With HSE06, we obtain for the complex formed by a nitrogen substitutional on carbon and a phosphorus substitutional on carbon in 4H-silicon carbide (ground-state configuration in each charge state) (remark: its two charges lie on unlike sites or axes; not checked against measurements) a CTL (+1/0) referenced to the valence band edge, cell volume changed hydrostatically by -1.5% of 2.670 eV, a CTL (+1/0) referenced to the valence band edge, cell volume changed hydrostatically by +1.5% of 2.626 eV, a thermodynamic transition level ε(+1/0) relative to the valence band maximum under -2% biaxial strain in the (001) plane of 2.654 eV, a (+1/0) charge transition level above the VBM at -1% strain under uniaxial stress along [100], most favorable defect orientation of 2.592 eV and a (+1/0) charge transition level above the VBM at +1% strain under uniaxial stress along [100], most favorable defect orientation of 2.578 eV.